DFT results

formula & space group & system & theory & remark & result \\
\hline
amorphous In-Ga-Zn oxide (In:Ga:Zn = 5:1:3) & - & Zn atom (bonded to 4 O; 3.71 Å from the defect) at an O vacancy with one H 2.4 Å away (charge -1; as H on metal; the missing O was bonded to 2 In, 1 Ga and 1 Zn; the metals nearest to the vacant site are In at 1.5 Å, In at 1.8 Å, Zn at 2.6 Å, Ga at 2.9 Å and Zn at 3.7 Å) & r2SCAN & not checked against measurements; a learned potential made the glass; it may ionize in a larger cell; metals trap two of the electrons, and in HSE06 such forms are almost never as stable as charge +1; without the cell's charged background, about 0.2 eV higher per unit of positive charge; with the core hole its sign may differ & ΔEB(Zn 1s, initial state) with respect to the pristine-film Zn average -0.10 eV; initial-state Zn 1s core-level shift (CLS) from the same atom's binding energy in the pristine structure -0.19 eV \\
Cl-terminated Si(100)-(2×1), one Cl per dimer atom & - & etch step (*Si)2(*SiCl)SiCl + Cl(g) → (*Si)(*SiCl)SiCl2 + *Si• (Cl• breaking the Si-Si back bond; biaxially strained by +2%), lateral cell area of 1.23 nm² & rev-vdW-DF2//r2SCAN+rVV10 & r2SCAN+rVV10 missed its lab check on barriers; a barrierless path may exist; semilocal DFT tends to lower or remove radicals' barriers; the saddle may be that of another motion; without the halogen atom's spin-orbit coupling & transition state energy with respect to the separated reactants -0.39 eV \\
zinc-blende GaAs & F-43m & Cu on Ga's site next to Se on As's site, in its lowest form at each charge & HSE06 & - & lowest principal value of the elastic dipole tensor for q = -1, EF = E_VBM (positive = expansive) -1.7 eV; intermediate principal component of the defect elastic dipole in charge state -1, Fermi energy at the valence-band maximum, positive for a defect that expands the host -1.1 eV; largest principal value of the elastic dipole tensor in charge state -1 with the Fermi level at the VBM (positive for lattice expansion) -1.1 eV \\
AsH₃/freestanding 1L-MoS₂ with V_S in the top S plane at a concentration of 1 per 16 sites of that plane & - & adsorbed without dissociation, 0.72/nm² & HSE06-D3//r2SCAN+rVV10 & not checked against measurements & adsorption energy, negative when adsorption is favourable -0.43 eV \\
RhSi & Pnma & Fe on Rh's site & r2SCAN & not checked against measurements & Fe impurity formation energy, referenced to bulk Fe and bulk Rh 1.42 eV \\
non-crystalline Ga₂O₃ & - & Ga atom (neighbours O at 1.82, 1.88 and 1.89 Å; H at 1.54 Å; nearest metal Ga at 2.89 Å; 1.54 Å from the defect) at interstitial H (charge -1; as H on metal; nearest metals Ga at 1.5 Å, Ga at 2.5 Å, Ga at 2.8 Å, Ga at 3.0 Å and Ga at 3.2 Å) & LAK on r2SCAN geometries & such values missed their lab check; a learned potential made the glass; usually not the lowest form at this charge; includes a lasting rearrangement of the glass & ⁷¹Ga quadrupolar coupling constant C_Q -26.6 MHz; electric-field-gradient (EFG) asymmetry η 0.35 \\
ZnO & - & K replacing Zn, 0 charge state, S = 1/2, symmetry close to Cs & PBEsol on HSE06 geometries & another electronic state than HSE06's & integrated spin density summed over all K sites 0.01 electrons; integrated spin density summed over all O sites 0.83 electrons; integrated spin density summed over all Zn sites 0.16 electrons \\
monoclinic ZrO₂ & P2₁/c & Ca replacing Zr paired with N replacing O, charge +2, spin 1/2, on the O site with 3 Zr at a mean 2.09 Å, about C1 symmetry, nucleus: O with 1 N at 1.33 Å, 2 Zr at 2.22 to 2.49 Å and 1 Ca at 2.30 Å, 1.33 Å from the atom with the most spin & r2SCAN on HSE06 geometries & - & ¹⁷O quadrupole coupling constant -11.7 MHz; net unpaired spin inside the atomic Voronoi polyhedron 0.176 electrons \\
TaS₃ & C2/m & r²SCAN geometry, b < c < a setting & HSE06 & without dispersion, so weakly bound layers or chains may lie too far apart & average carrier speed at the Fermi level 6.74 ×10⁵ m/s \\
β-Si₃N₄(101̄0) (NH₂: 4.5 nm⁻², NH: 4.5 nm⁻²) & - & etch step (*N)2SiF2 + HF(g) + HF(g) → (*N)SiF3 + *NH + HF(g) (HF breaking the Si-N back bond, with a second HF as the proton's relay; once the site has reacted with 1 HF), periodic slab with a lateral area of 1.32 nm² & HSE06-D3(BJ)//r2SCAN+rVV10 & not checked against measurements & reaction energy from separated reactants to separated products -1.05 eV; energy of the adsorbed products relative to the separated reactants -1.55 eV; desorption energy E_des of the volatile product 0.50 eV \\
SiHCH₃* → CH₃* + SiH* on the Ni/Si-terminated NiSi(010) surface (b < a < c) & - & - & rev-vdW-DF2 & - & transition-state C–Si bond length for the bond being broken 2.11 Å; imaginary frequency of the transition state (magnitude, rigid slab) 126 cm-1; transition-state net Bader charge of the adsorbate -0.07 e; zero-point vibrational energy correction to the forward reaction barrier -0.04 eV \\
(CH₃)₂NNH₂* dissociation to CH₃N(CH₂)NH₂* + H* on Cl/Ir(111) with 7.8 Cl atoms/nm² & - & simulation cell of 1.03 nm² in the surface plane & r2SCAN+rVV10//rev-vdW-DF2 & the same calculation in rev-vdW-DF2 missed its lab check on clean surfaces' barriers; the search may have missed a lower arrangement of the layer; any barrier to entering the layer is left out & transition-state energy relative to the gas-phase reactant -0.80 eV \\
V_P near the interface of HfO₂ with the In-terminated (001) face of InP & - & d = 8.0 Å from interface 1 on the InP side, upper InP (001) face with cation termination contacting HfO₂, 4×In coordination & HSE06 & one site in one model; not converged with the cell's size; this method missed its lab check & ε(+3/+1) − E_VBM, InP 0.23 eV; energy from the +3/+1 defect transition level up to the InP CBM 1.09 eV; E(+3/+1) − EV, with EV of amorphous HfO₂ 2.02 eV; depth of the (+3/+1) defect level below the conduction band edge of amorphous HfO₂ 3.53 eV; ε(+1/-1) − E_VBM, InP 1.06 eV; energy from the +1/-1 defect transition level up to the InP CBM 0.26 eV \\
Pbcn-phase Hf₀.₇₅Zr₀.₂₅O₂ with Mg substituting 6.25% of the cations, compensated by O vacancies at 3.12% of O sites & - & fully relaxed, single Hf₂₃Zr₇Mg₂O₆₂ SQS & HSE06 on r2SCAN+rVV10 geometries & not checked against measurements & calculated bandgap energy (counting any defect levels) 5.5 eV \\
interstitial-type In defect near the boundary of non-crystalline Al₂O₃ on non-crystalline InGaZn₄O₇ & - & 4.6 Å into the amorphous Al2O3 from interface 1, bonded to 5 O at charge +3, bonded to 1 Al + 3 O at charge +1 & r2SCAN & one site in one model; one charge is only metastable; includes a wider rearrangement of the stack; not converged with the cell's size; the same calculation in HSE06 missed its lab check & E(+3/+2) − EV, with EV of amorphous InGaZn₄O₇ 2.54 eV; E(+3/+1) − EV, with EV of amorphous InGaZn₄O₇ 1.93 eV \\
a-SiO₂ with OH:Si = 1:6 (Si₃₆O₇₅H₆ cell) & - & one NO molecule, at one cell's bottleneck, in a ring of 10 Si and 10 O atoms, centred 2.34 Å from the nearest atom of the undisturbed glass, closest contact N to O 2.51 Å & rev-vdW-DF2 on r2SCAN+rVV10 geometries & not checked against measurements; the glass is a bond-switching model; the search can miss sites where the gas takes an electron or reacts & permeation activation energy EP (maximum along the most favorable pathway through the glass, measured from the free gas) 0.34 eV; energy barrier for diffusion along the easiest path through the glass (highest point minus lowest-energy site) 0.65 eV \\
rutile TiO2 & P42/mnm & Mn on Ti's site, charge +1, spin 2, about C1 symmetry, nucleus: O with 1 Mn at 1.86 Å and 2 Ti at 1.95 to 1.96 Å, 1.86 Å from the atom with the most spin & r2SCAN on HSE06 geometries & a lower, rearranged state exists & ¹⁷O quadrupole coupling constant -3.88 MHz; net unpaired spin inside the atomic Voronoi polyhedron 0.021 electrons \\
surface reaction H₂(a) → 2 H(a) on molybdenum (321) precovered with 1.8 ethylbenzene (PhEt) molecules per square nanometre & - & 1.67 nm² cell, PhEt: ethylbenzene & harmonic transition-state theory on rev-vdW-DF2 & this method missed its lab check on clean surfaces' barriers & log10(k_rev/s⁻¹) at 300 °C, per site at unit coverages 3.0; log10 of the reactive sticking probability at 300 °C, assuming no blocking by the layer 0.0 \\
cubic Sc2O3 & Ia-3 & F on O's site next to a vacancy of O, charge +1, atom: F with 4 Sc at 2.18 to 2.30 Å and 5 O at 2.69 to 2.75 Å, part of the defect & HSE06 ΔSCF on r2SCAN geometries & such values missed their lab check, which had only other elements & ΔEB(F 1s) relative to F_O (q = +1) -0.12 eV \\
monoclinic HfO₂(1̄11) fluorinated to 18.3 F atoms/nm² & - & surface F atom (bonded to Hf; 0.5 Å below the adsorbate-free surface's top heavy atom; one of 2 alike) beside reacted SF4 (split into F3S (with no bond to the surface) and F (on Hf)), at a coverage of 0.76/nm² & r2SCAN ΔSCF on r2SCAN+rVV10 geometries & its lab check passed, but had no case like this; the surface is metastable, as it has a lower form; other products may be lower & F 1s core ionization energy (relative to the vacuum level of the surface with no adsorbate, calibrated using one experimental peak) 691.24 eV \\
Ta & Im-3m & Fe migration by the vacancy mechanism, on Ta's site, paired with a vacancy of Ta & optB86b-vdW on r2SCAN geometries & the same calculation in r2SCAN missed its lab check on differences between solutes & activation energy of diffusion with equilibrium vacancies 4.38 eV; activation energy for diffusion with a frozen-in vacancy concentration 1.19 eV \\
gas-phase reaction Cu(hfac)(PH3) → Cu(hfac) + PH3 & - & hfac: hexafluoroacetylacetonato & a collision-limit estimate on PBE0-D3(BJ) & not checked against measurements & log10 of an upper bound on the high-pressure rate constant in s⁻¹ at 200 °C 0.3; log10 of an upper bound on the high-pressure rate constant in s⁻¹ at 300 °C 3.3; log10 of an upper bound on the high-pressure rate constant in s⁻¹ at 400 °C 5.3 \\
amorphous InGaZnO₄ with a surface OH density of 6.9 nm⁻² & - & band of the rock of CH3 bonded to Al (the lower in wavenumber of 2 such; 2 modes per cell) at the reacting site after the step O-H* + AlMe3 → O-AlMe2* + CH4, lateral cell size 1.2 nm² & PBEsol & not checked against measurements; one small patch, and a learned potential made the glass; the product may have lower forms; rough, from few k-points & in-plane IR intensity per cell (x + y) 7.5 km/mol \\
ZrO₂ in the polar orthorhombic Pca2_1 structure with N substituted on 3.12% and H on 3.12% of the anion sites & - & polar–spacer layer exchange pathway, uniform ferroelectric switching in a Zr₃₂O₆₀N₂H₂ supercell at zero stress & r2SCAN+rVV10 & - & mean displacement of the anion sublattice relative to the cation sublattice 0.555 Å; anion effective charge Z_eff averaged over its displacement -1.96 e \\